crystal	space group	case	method	result
Ag2 Au1 Ir1 S4	Pbam	temperature: 300	HSE06	largest principal value of the lattice thermal conductivity tensor at 300 K (HSE06, phonon BTE) 17.13 W/(m·K); average isotopically pure lattice thermal conductivity at 300 K (BTE, HSE06) 9.84 W/(m·K); 4-phonon scattering normalised by total scattering for heat-transporting modes at 300 K (phonon Boltzmann equation, HSE06 hybrid DFT) 18.1 %; mean free path above which phonons carry half of the heat at 300 K (Boltzmann transport, HSE06) 38.5 nm; κ$_L$ along a at 300 K (HSE06, BTE) 7.34 W/(m·K); κ$_L$ along b at 300 K (BTE, HSE06) 4.60 W/(m·K)
Fe1 Pd1(001)	P4/nmm	-	r2SCAN	γ$_{surf}$ 1.5 J/m2
GaGeSe	P-3m1	-	HSE06 with spin-orbit coupling where it matters, at 300 K	HSE06 electron DOS mass 0.13 m0
F6 Fe1 La1	R$\bar{3}$	-	r²SCAN+U	theoretical minimum direct energy gap 3.92 eV; theoretical band gap in the presence of spin-orbit coupling 3.88 eV
F1 Ge1 Sb1 Se2	C2/m	-	HSE06+D3	volume per atom 22 Å³ per atom
Ba(O2)3	C2/c	-	r2SCAN	bulk modulus 25 GPa
LaCoTeO6	P6322	-	r2SCAN	bulk modulus 155 GPa
Bi8 Ga4 Rb4 Sb4 Sn1 Zn6	I$\bar{4}$2m	-	HSE06	theoretical minimum direct energy gap 0.81 eV
NaCl-type ScSe	-	-	isotropic Eliashberg theory in r²SCAN	r2SCAN superconducting transition temperature from isotropic Eliashberg theory 10.1 K
Sr2IrIn2As3	P-6m2	(0001) surface	r2SCAN	work function Φ 4.5 eV
ZnInNS	P3m1	-	r²SCAN+rVV10	bulk modulus 107 GPa
N2 Na2 Ta1	R$\bar{3}$m	-	r²SCAN+rVV10, from the optical spectrum	ħω_p (Drude) 3.09 eV
Al1 Si1 Y1(10$\bar{1}$2)	P6$_3$/mmc	-	r2SCAN	work function Φ 3.6 eV
Hf1 Lu1 N2	I4$_1$/amd	-	r2SCAN	bulk modulus 237 GPa
Nb3TeBr3Cl4	P3m1	-	r²SCAN+rVV10	volume per atom 26 Å³ per atom
Be1 Ge1 N2	Pna2$_1$	-	perturbation theory (r²SCAN)	ε$_{inf}$ specified in the AMSET settings 4.9
Po1 Se3	P$\bar{3}$m1	-	optB86b-vdW	theoretical energy gap 0.1 eV
C1 Cr6 Ge4 Ho1	R$\bar{3}$m	-	r2SCAN	bulk modulus 98 GPa
Al6 Fe8 Os1 Si9	P$\bar{1}$	-	r2SCAN	volume per atom 12 Å³ per atom
Ba12CoHf10TaO36	R3m	-	r²SCAN+rVV10	magnetic moment per atom 0.0 μB per atom
Al1 Au1 O2	P6$_3$/mmc	temperature: 300, mass of: Au, mass: 23.0	Boltzmann equation in PET-MAD, on a structure that the potential relaxed and DFT didn't, with Au's mass set to 23	coherence fraction κ$_C$/κ$_L$ at 300 K (MLIP, BTE, one element's mass changed) 0.72 %; 4ph share of the total scattering rate of heat-carrying phonons at 300 K (phonon BTE with an ML potential, mass substitution on one element) 6.5 %; phonon mean free path at 50% cumulative lattice thermal conductivity at 300 K (BTE, machine-learning potential, one element's mass changed) 34.1 nm; lattice thermal conductivity along the a axis at 300 K from the Boltzmann transport equation using a machine learning interatomic potential, with the mass of one element altered 51.45 W/(m·K); lattice thermal conductivity along the b axis at 300 K from the Boltzmann transport equation using a machine-learning potential with the atomic mass of one element changed 51.45 W/(m·K); phonon thermal conductivity in the c direction at 300 K from the Boltzmann transport equation using a machine-learned interatomic potential, with one element's mass altered 39.30 W/(m·K)
Sb2 Sn1	Cmmm	-	r²SCAN+rVV10	ΔE$_f$ 0.0 eV per atom
Ga1 O4 Ta1	Cmmm	non-spin-polarized	r2SCAN	ΔE$_f$ -2.6 eV per atom
Be13 Li3 Pd2(10$\bar{1}$1)	P$\bar{6}$m2	-	r2SCAN	γ$_{surf}$ 1.9 J/m2